* CdSnS2 (P63mc), (11-20) surface, 10.2 Å film: HISS calculated smallest direct gap 2.382 eV